Computed values

double perovskite NbScCa<sub>2</sub>O<sub>6</sub>
functional: HSE06, on r²SCAN's cells
HSE06 gap's slope with pressure: 11.9 meV per GPa
HSE06 gap's slope with the logarithm of the volume: -1.98 eV